Calculated properties

DD-PBE0 on HSE06 geometries gives Ca on Zr's site next to Cl on O's site in monoclinic ZrO2 (P21/c) (charge -2, spin 1/2, on the O site with 3 Zr at a mean 2.09 Å, about C1 symmetry, nucleus: Zr with 7 O at 2.07 to 2.29 Å, 3.11 Å from the atom with the most spin) (remark: hardly checked against measurements for such a metal; much of the isotropic part may be the PAW potential's error; the isotropic part is numerically unsure by about 3 MHz; the orbital term is left out, and may be large; the isotropic part lacks core polarization) an a_iso(⁹¹Zr) of 34.0 MHz.